- rhombohedral AgClO₂Sr₂ (R3̄m): DFT-PBEsol formation energy -2.13 eV atom⁻¹
- tetragonal As<sub>4</sub>Cd<sub>2</sub>PbSn (#121): r2SCAN+SOC (remark: doubtful: it includes the strain energy of another functional's geometry) formation energy -0.11 eV atom⁻¹
- monoclinic C<sub>5</sub>Nb<sub>6</sub>: vdW-DF3-opt2 formation energy -0.71 eV atom⁻¹
- monoclinic AsGa<sub>2</sub>InP<sub>2</sub> (#8): DFT-r2SCAN formation energy -0.45 eV atom⁻¹